When a surface Ti atom (bonded to 5 O, and to N of the adsorbate; 1.5 Å below the adsorbate-free surface's top heavy atom; one of 2 alike) beside intact adsorbed Hf(NMe2)4 on hydroxylated anatase TiO2(001) slab with 4.7 terminally bound OH per nm² of surface (surface concentration Γ = 0.78 nm⁻²) is calculated with PBEsol ΔSCF on r2SCAN+rVV10 geometries (remark: its lab check passed, but had no case like this; the real surface's full reconstruction is left out; at best metastable, as a reacted form is lower; less sure, as electrons probably drifted into a level that the hole pulls down; less sure for a transition metal in a compound), the Ti 2p3/2 chemical shift referenced to the substrate's own Ti 2p3/2 line is -0.31 eV.